First-principles data

* short-circuited W(110)/ZrO2(001)/W(110) capacitor with a polar Pca2_1 film, 8 cation planes thick, bcc W strained to fit the film, abrupt single-domain model, polarization counted from cubic fluorite, with 1 O removed for each outermost cation at its top interface, polarized toward the top interface: PBEsol on r2SCAN+rVV10 geometries (remark: not checked against measurements; includes any change in the interface's reconstruction) uncorrected energy cost of removing oxygen from the stoichiometric interface, with O2 at 0 K as reference 4.50 eV per O removed
* short-circuited W(110)/HfO2(001)/W(110) capacitor with a polar Pca2_1 film, 8 cation planes thick, bcc W strained to fit the film, abrupt single-domain model, polarization counted from cubic fluorite, with 1/2 O removed for each outermost cation at its top interface, polarized away from the top interface: PBEsol on r2SCAN+rVV10 geometries (remark: not checked against measurements; includes any change in the interface's reconstruction) uncorrected energy cost of removing oxygen from the stoichiometric interface, with O2 at 0 K as reference 4.19 eV per O removed